{"formula": "cyclo[C(CHC)CCCHCH]_ad → CCHCHC(C)CHC_ad on the (111) surface of Ir", "xc": "RPBE//rev-vdW-DF2", "remark": "not checked against measurements", "ΔE_rxn (species adsorbed separately) [eV]": -0.69}
{"formula": "detachment of C2H4 from surface-bound Ru(C2H4), with both C2H4 and Ru staying adsorbed, on Ru(10-15)", "xc": "rev-vdW-DF2", "remark": "this method puts whole depositions too far uphill", "ΔE_rxn (species adsorbed separately) [eV]": -0.06}